First-principles data

crystal	case	method	remark	result
InGaZnO₄ in the amorphous phase	O atom (bonded to 1 In and 2 Ga; 2.76 Å from the defect) at interstitial H (charge -1; as H on metal; nearest metals Zn at 1.7 Å, In at 1.8 Å, Ga at 2.9 Å, Zn at 3.0 Å and In at 3.2 Å)	HSE06 on r2SCAN geometries	such values missed their lab check; a learned potential made the glass; usually not the lowest form at this charge; includes a lasting rearrangement of the glass	nuclear quadrupole coupling constant C_Q of ¹⁷O 4.14 MHz
gas-phase dissociative ionization e⁻ + AlMe(NH3) → Al(NH3) + CH3⁺ + 2 e⁻	-	ωB97M-V//ωB97X-D3(BJ)	not checked against measurements; a structure keeps a stray imaginary mode	thermodynamic threshold energy at 0 K 12.79 eV